Al3 Ca2 Mg1 Pt4 (P-4m2, no. 115), In-for-Mg substitution (In_Mg), on 1 of 4 sublattice sites / HSE06 / substitution energy 0.41 eV
As1 C1 Nb1 Ta1 (P-3m1, no. 164), Ge-for-As substitution (Ge_As), on 1 of 8 sublattice sites / PBEsol / substitution energy 0.44 eV
Sr3RhN3 (P63/m), In substituting for Rh, 1 in 4 / LDA (remark: doubtful: it includes the strain energy of another functional's geometry) / substitution energy 0.62 eV
Al3 As1 In1 P3 (Pmm2, no. 25), Ge-for-P substitution (Ge_P) (site 3 of 3), on 1 of 12 sublattice sites / r2SCAN / substitution energy 2.52 eV
Al4 Ga1 In1 Sb6 (Pm, no. 6), Hg-for-In substitution (Hg_In), on 1 of 4 sublattice sites / HSE06 (remark: doubtful: it includes the strain energy of another functional's geometry) / substitution energy 1.01 eV
Ga5 Mn2 (P4/mbm, no. 127), Ni-for-Mn substitution (Ni_Mn), on 1 of 12 sublattice sites / r2SCAN / substitution energy 0.35 eV
Ca1 La4 Se5 (I4/m, no. 87), Cl-for-Se substitution (Cl_Se) (next to 1 Ca and 5 La), on 1 of 15 sublattice sites / r2SCAN / substitution energy 0.91 eV
PbO2 (Pnma), Al substituting for Pb, 1 in 8 / PET-OMAD-S (machine-learned potential) / substitution energy -3.08 eV